DFT results

With r²SCAN, we obtain for an O atom (bonded to 1 In, 1 Ga and 1 Zn; 2.61 Å from the defect) at interstitial H (charge -1; as H on metal; nearest metals Ga at 1.7 Å, Zn at 1.8 Å, Zn at 2.6 Å, In at 3.0 Å and Ga at 3.1 Å) in a-InGaZnO$_4$ (cooling rate 270 K/ps) (remark: not checked against measurements; a learned potential made the glass; usually not the lowest form at this charge; without the cell's charged background, about 0.2 eV higher per unit of positive charge; with the core hole its sign may differ) an initial-state O 1s core-level binding energy shift relative to the O average in the defect-free film of -0.40 eV and an O 1s binding energy shift without final-state effects, relative to the same atom in the absence of the defect of -0.14 eV. Calculations on gaseous WCl4S, the monomer of W4Cl16S4 (from the crystal with space group P21/c, 2 formula units per primitive cell) with rev-vdW-DF2 yield a permanent electric dipole moment (μ) of 0.84 D and a lowest harmonic vibrational frequency of 59 cm^-1. Calculations on the reaction Hf(NMe2)4 → Hf(NMe2)3* + NMe2* (Hf(NMe2)4 = tetrakis(dimethylamido)hafnium) on amorphous MoO$_3$ with 4.1 OH/nm² (model of the native oxide on Mo) (slab cell with a surface area of 1.46 nm²) with HSE06-D3(BJ)//r²SCAN+rVV10 (remark: r2SCAN+rVV10 missed its lab check on barriers; from a constrained structure, not a true saddle; one patch of a glass that a learned potential made) yield a transition-state energy relative to the separated reactants of -0.81 eV. With scalar-relativistic ωB97M-V, we obtain for an isolated S⁰–Sr⁰ atom pair (lowest electronic state found, head-on collision, vs. center-of-mass energy) (remark: not checked against measurements) a classical turning point at 1 eV of 1.870 Å, a classical turning point at 3 eV of 1.790 Å, a classical turning point at 10 eV of 1.610 Å, a classical turning point at 30 eV of 1.344 Å, a classical turning point at 100 eV of 1.052 Å and a classical turning point at 300 eV of 0.781 Å.